Simulation summary

LaTaP2I2 (space group R-3m, #166) was studied in PBE (remark: doubtful), where its density of states within about 0.2 eV of the Fermi level equals 0.227 states/eV per atom.
Within PBEsol, TiTaMo2 (space group Pmmm) is found to have a density of states within about 0.2 eV of the Fermi level of 1.128 states/eV per atom and a mean Fermi velocity of 4.767 10⁵ m/s.
Within LDA, CaZrPd4Bi2 (space group R-3m) (at 8 GPa) is found to have a density of states within about 0.2 eV of the Fermi level of 0.270 states/eV per atom.
Within PW91, MgAg2 (space group Cmcm, #63) (P = 8 GPa) is found to have a density of states within about 0.2 eV of the Fermi level of 0.305 states/eV per atom.
LiMgIn2 (space group F-43m, #216) was studied in PBE, where its density of states within about 0.2 eV of the Fermi level equals 0.489 states/eV per atom and its mean Fermi velocity equals 9.413 10⁵ m/s.
CaF2-type CoSi2 (+2.4% equibiaxial strain in (001)) was studied in PBE, where its density of states within about 0.2 eV of the Fermi level equals 0.362 states/eV per atom, its mean Fermi velocity equals 7.080 10⁵ m/s, its energy relative to the unstrained cell equals 8.618 meV/atom and its mean in-plane stress, positive in tension equals 4.691 GPa.
ZrVSi2 (space group Pmmm) was studied in LDA, where its density of states within about 0.2 eV of the Fermi level equals 0.742 states/eV per atom and its mean Fermi velocity equals 3.760 10⁵ m/s.
Within PBE, Ti4C3N (space group Pm-3m, #221) (+1.6% biaxial strain in (001), no Poisson relaxation) is found to have a density of states within about 0.2 eV of the Fermi level of 0.228 states/eV per atom.
CaMgCuO3 (space group Imm2, #44) was studied in RPBE+D3, where its density of states within about 0.2 eV of the Fermi level equals 0.119 states/eV per atom.
Within LDA, MoSnS4 (space group P-4m2, #115) is found to have a density of states within about 0.2 eV of the Fermi level of 0.802 states/eV per atom.
Within LDA, CoPd3Ni2Si3 (space group I-4m2, #119) (P = 3 GPa) is found to have a density of states within about 0.2 eV of the Fermi level of 0.655 states/eV per atom.
Within revPBE, TiCoNi2Al4 (space group Pm, #6) (with the lattice vectors of TiCoNi2Si4) is found to have a density of states within about 0.2 eV of the Fermi level of 0.564 states/eV per atom.
Ga4N3Sb (space group P3m1, #156) (P = 1 GPa) was studied in r2SCAN, where its density of states within about 0.2 eV of the Fermi level equals 0.128 states/eV per atom.
HgBa2CuO4 (space group P4/mmm, #123) (-1.5% equibiaxial strain in (001)) was studied in LDA, where its density of states within about 0.2 eV of the Fermi level equals 0.126 states/eV per atom, its energy relative to the unstrained cell equals 4.845 meV/atom and its mean in-plane stress, positive in tension equals -3.042 GPa.
Within PBE, Sr2MgOsO6 (space group Fm-3m, #225) (shear strain of +6.75% between the [110] and [001] directions) is found to have a density of states within about 0.2 eV of the Fermi level of 0.354 states/eV per atom, a spin polarisation near the Fermi level of 74.97 % and a largest spin moment on one atom of 1.257 μB.
Within RPBE, Ti4GaC2Bi (space group P-6m2, #187) is found to have a density of states within about 0.2 eV of the Fermi level of 0.491 states/eV per atom.
TaSi3C2Ge2 (space group Pm, #6) was studied in SCAN, where its density of states within about 0.2 eV of the Fermi level equals 0.168 states/eV per atom.
Within PBE, ZrTaCSi (space group R3m, #160) (P = 16 GPa) is found to have a density of states within about 0.2 eV of the Fermi level of 0.607 states/eV per atom and a mean Fermi velocity of 4.304 10⁵ m/s.
A sheet of Ge3S2Te3Se was studied in PBEsol, where its density of states within about 0.2 eV of the Fermi level equals 0.460 states/eV per atom.
ordered Si0.5Ge0.5 (space group P6_3/mmc, #194) was studied in LDA, where its density of states within about 0.2 eV of the Fermi level equals 0.364 states/eV per atom, its shear modulus (Hill average) equals 30.48 GPa, its Young's modulus (Hill average) equals 81.74 GPa, its energy relative to the P3m1 structure equals 271.4 meV/atom, its Poisson's ratio (Hill average) equals 0.341 and its longitudinal speed of sound in a polycrystal equals 5.121 km/s.
Within PBEsol, ZrVHg (space group I4mm) is found to have a density of states within about 0.2 eV of the Fermi level of 1.060 states/eV per atom and a mean Fermi velocity of 2.775 10⁵ m/s.
Si3CGe2 (space group P3m1) (+1% biaxial strain in the (0001) plane) was studied in PBEsol (remark: doubtful), where its density of states within about 0.2 eV of the Fermi level equals 0.130 states/eV per atom.
Within rSCAN, HfNb2O6 (space group P-3m1) (remark: doubtful) is found to have a density of states within about 0.2 eV of the Fermi level of 0.242 states/eV per atom.
CsCl-type MgAg was studied in vdW-DF-C09, where its density of states within about 0.2 eV of the Fermi level equals 0.284 states/eV per atom and its mean Fermi velocity equals 13.03 10⁵ m/s.